DFT results

compound	space group	method	result
hexagonal Sc2FeCuO5	P-6m2, hexagonal	DFT-r2SCAN	gain of a non-collinear order over the lowest collinear one 14.5 meV per magnetic atom; gain of a non-collinear order with the crystal held 24.3 meV per magnetic atom; gain of a non-coplanar order over the lowest flat or collinear one 0.0 meV per magnetic atom; gain of the lowest order found, collinear or not, over the try's own 14.5 meV per magnetic atom; angle between the nearest spins that lie on no one line 120 °; net moment per magnetic atom with spins free to turn 0.00 μB
hexagonal Cr3Cu2TeS4	P6/mmm, hexagonal	DFT (LDA)	gain of a non-collinear order over the lowest collinear one 25.0 meV per magnetic atom; gain of a non-collinear order with the crystal held 27.9 meV per magnetic atom; gain of a non-coplanar order over the lowest flat or collinear one 0.0 meV per magnetic atom; gain of the lowest order found, collinear or not, over the try's own 25.0 meV per magnetic atom; angle between the nearest spins that lie on no one line 120 °; lead of the lowest order, collinear or not, over parallel spins 138 meV per magnetic atom
Fe7Al27N34	C222	DFT-r2SCAN	gain of a non-collinear order over the lowest collinear one 47.5 meV per magnetic atom; gain of a non-collinear order with the crystal held 64.0 meV per magnetic atom; gain of a non-coplanar order over the lowest flat or collinear one 0.0 meV per magnetic atom; gain of the lowest order found, collinear or not, over the try's own 47.5 meV per magnetic atom; angle between the nearest spins that lie on no one line 116 °; net moment per magnetic atom with spins free to turn 0.23 μB
cubic ordered Mg0.5Zn0.5Mn	Fm-3m, cubic	DFT-r2SCAN	gain of a non-collinear order over the lowest collinear one 27.1 meV per magnetic atom; gain of a non-collinear order with the crystal held 23.1 meV per magnetic atom; gain of a non-coplanar order over the lowest flat or collinear one 0.0 meV per magnetic atom; gain of the lowest order found, collinear or not, over the try's own 27.1 meV per magnetic atom; angle between the nearest spins that lie on no one line 119 °; net moment per magnetic atom with spins free to turn 1.96 μB
tetragonal Mn2MgLiGe2	P4mm, tetragonal	DFT-r2SCAN	gain of a non-collinear order over the lowest collinear one 15.5 meV per magnetic atom; gain of a non-collinear order with the crystal held 20.8 meV per magnetic atom; gain of a non-coplanar order over the lowest flat or collinear one 0.0 meV per magnetic atom; gain of the lowest order found, collinear or not, over the try's own 15.5 meV per magnetic atom; angle between the nearest spins that lie on no one line 115 °; net moment per magnetic atom with spins free to turn 1.83 μB
hexagonal Mn3Ge	-	DFT (LDA)	gain of a non-collinear order over the lowest collinear one 18.8 meV per magnetic atom; gain of a non-collinear order with the crystal held 21.9 meV per magnetic atom; gain of a non-coplanar order over the lowest flat or collinear one 0.0 meV per magnetic atom; gain of the lowest order found, collinear or not, over the try's own 33.8 meV per magnetic atom; angle between the nearest spins that lie on no one line 120 °; net moment per magnetic atom with spins free to turn 0.00 μB
rhombohedral Tc3GaCu3YO12	R-3, rhombohedral	r²SCAN+U	gain of a non-collinear order over the lowest collinear one 10.2 meV per magnetic atom; gain of a non-collinear order with the crystal held 7.3 meV per magnetic atom; gain of a non-coplanar order over the lowest flat or collinear one 0.0 meV per magnetic atom; gain of the lowest order found, collinear or not, over the try's own 10.2 meV per magnetic atom; angle between the nearest spins that lie on no one line 130 °; net moment per magnetic atom with spins free to turn 0.45 μB
Mn3C6N8S3	P-6	r²SCAN+U+rVV10	gain of a non-collinear order over the lowest collinear one 7.5 meV per magnetic atom; gain of a non-collinear order with the crystal held 7.9 meV per magnetic atom; gain of a non-coplanar order over the lowest flat or collinear one 0.0 meV per magnetic atom; gain of the lowest order found, collinear or not, over the try's own 7.5 meV per magnetic atom; angle between the nearest spins that lie on no one line 120 °; net moment per magnetic atom with spins free to turn 0.00 μB
orthorhombic Mn3B4	Immm, orthorhombic	DFT (LDA)	gain of a non-collinear order over the lowest collinear one 0.0 meV per magnetic atom; gain of a non-collinear order with the crystal held 0.0 meV per magnetic atom; gain of a non-coplanar order over the lowest flat or collinear one 0.0 meV per magnetic atom; gain of the lowest order found, collinear or not, over the try's own 8.0 meV per magnetic atom; net moment per magnetic atom with spins free to turn 0.70 μB; magnetisation with spins free to turn 0.43 T
monoclinic ScFe3O6	P21, monoclinic	r²SCAN+U	gain of a non-collinear order over the lowest collinear one 7.4 meV per magnetic atom; gain of a non-collinear order with the crystal held 4.9 meV per magnetic atom; gain of a non-coplanar order over the lowest flat or collinear one 0.0 meV per magnetic atom; gain of the lowest order found, collinear or not, over the try's own 7.4 meV per magnetic atom; angle between the nearest spins that lie on no one line 118 °; net moment per magnetic atom with spins free to turn 0.43 μB
rhombohedral Cr3SiTe3	R-3m, rhombohedral	DFT-r2SCAN	gain of a non-collinear order over the lowest collinear one 17.3 meV per magnetic atom; gain of a non-collinear order with the crystal held 20.5 meV per magnetic atom; gain of a non-coplanar order over the lowest flat or collinear one 0.0 meV per magnetic atom; gain of the lowest order found, collinear or not, over the try's own 17.3 meV per magnetic atom; angle between the nearest spins that lie on no one line 120 °; net moment per magnetic atom with spins free to turn 0.00 μB
Mn2ZnAl	P4/mmm	DFT-r2SCAN	gain of a non-collinear order over the lowest collinear one 19.5 meV per magnetic atom; gain of a non-collinear order with the crystal held 19.5 meV per magnetic atom; gain of a non-coplanar order over the lowest flat or collinear one 19.5 meV per magnetic atom; gain of the lowest order found, collinear or not, over the try's own 19.5 meV per magnetic atom; angle between the nearest spins that lie on no one line 64 °; net moment per magnetic atom with spins free to turn 0.00 μB
cubic Os2Sc2Hg3BaO12	Pn-3, cubic	r²SCAN+rVV10	gain of a non-collinear order over the lowest collinear one 5.4 meV per magnetic atom; gain of a non-collinear order with the crystal held 5.7 meV per magnetic atom; gain of a non-coplanar order over the lowest flat or collinear one 0.0 meV per magnetic atom; gain of the lowest order found, collinear or not, over the try's own 11.5 meV per magnetic atom; angle between the nearest spins that lie on no one line 90 °; net moment per magnetic atom with spins free to turn 0.00 μB
tetragonal V2AcLi2O6	P4/mmm, tetragonal	DFT-r2SCAN	gain of a non-collinear order over the lowest collinear one 0.0 meV per magnetic atom; gain of a non-collinear order with the crystal held 0.0 meV per magnetic atom; gain of a non-coplanar order over the lowest flat or collinear one 0.0 meV per magnetic atom; gain of the lowest order found, collinear or not, over the try's own 0.0 meV per magnetic atom; net moment per magnetic atom with spins free to turn 0.00 μB; magnetisation with spins free to turn 0.00 T
trigonal HfMnN2	P3m1, trigonal	r²SCAN+U	gain of a non-collinear order over the lowest collinear one 20.1 meV per magnetic atom; gain of a non-collinear order with the crystal held 25.7 meV per magnetic atom; gain of a non-coplanar order over the lowest flat or collinear one 0.0 meV per magnetic atom; gain of the lowest order found, collinear or not, over the try's own 20.1 meV per magnetic atom; angle between the nearest spins that lie on no one line 120 °; net moment per magnetic atom with spins free to turn 0.00 μB
cubic Ru2Mg2Cu3KO12	Pn-3, cubic	r²SCAN+U	gain of a non-collinear order over the lowest collinear one 0.0 meV per magnetic atom; gain of a non-collinear order with the crystal held 0.0 meV per magnetic atom; gain of a non-coplanar order over the lowest flat or collinear one 0.0 meV per magnetic atom; gain of the lowest order found, collinear or not, over the try's own 0.0 meV per magnetic atom; net moment per magnetic atom with spins free to turn 0.00 μB; magnetisation with spins free to turn 0.00 T